| compound | symmetry | case | functional | remark | result |
|---|---|---|---|---|---|
| orthorhombic Pb3S2Se | Immm | - | PET-OMAD-S (machine-learned potential) | - | shear modulus (Hill average) 24.03 GPa; Young's modulus (Hill average) 62.40 GPa; Poisson's ratio (Hill average) 0.298; longitudinal speed of sound in a polycrystal 3.244 km/s; transverse speed of sound in a polycrystal 1.739 km/s; elastic Debye temperature 193.6 K |
| hexagonal TaWS4 (tantalum tungsten sulfide) | P-6m2 | - | optB88-vdW | - | density of states within about 0.4 eV of the Fermi level 0.335 states/eV per atom |
| GeSb2Te4 | - | Ga substituting for Ge in a sheet, 1 in 4 | LDA | doubtful: it includes the strain energy of another functional's geometry | substitution energy 0.0 eV |
| monoclinic SnGeBi4Te8 | Cm | two-dimensional structure, 1 layer | PBE+D3(BJ) | - | cleavage energy 0.5 J/m2 |
| trigonal In2GaAs2Sb | P3m1 | - | PBEsol | - | density of states within about 0.4 eV of the Fermi level 0.085 states/eV per atom |
| tetragonal Sn3PbSeS3 | P4/mmm | - | PET-OMat-S (machine-learned potential) | - | volume 26 Å³/atom |
| tetragonal Li4NH (lithium nitride hydride) | I4_1/a | (001) surface plane, 9.8 Å film | r2SCAN | - | ionization energy 2.4 eV |
| WMo | P21/m | (001) surface, 20.7 Å film | AM05 | - | density of states within about 0.2 eV of the Fermi level 0.619 states/eV per atom |
| HfZrTi2O8 | C222 | - | GW (G0W0 from PBE) | - | theoretical band gap 3.8 eV |
| ordered In0.5Ga0.5Se | - | two-dimensional structure | PBE0@PBE | doubtful | electron affinity 3.5 eV |
| trigonal TiCrSb2 (titanium chromium antimonide) | P-3m1 | - | PET-OMat-S (machine-learned potential) | - | volume 21 Å³/atom |
| Sn2GeSSe5 | Cm | - | PBEsol+D3(BJ) | - | hole mass (harmonic mean over directions) 0.933 m_e |
| tetragonal LiBeP (lithium beryllium phosphide) | P4/nmm | Be_i×, 48-atom cell | PBE | - | largest shift of a host atom 0.376 Å |
| monoclinic GaAl3As3Sb | Cm | (010) surface plane, 6.1 Å film | PBE0@PBE | doubtful: the step to a band edge, which was taken from another method's bands, may not hold here | theoretical band gap 1.3 eV |
| tetragonal HfSnSiGeO8 | I-4 | - | PBE | doubtful: it includes the strain energy of another functional's geometry | formation energy -2.3 eV/atom |
| AuCuSb2 | P-3m1 | (10-10) surface, 14.8 Å film | PBE+SOC | doubtful | density of states within about 0.2 eV of the Fermi level 0.329 states/eV per atom |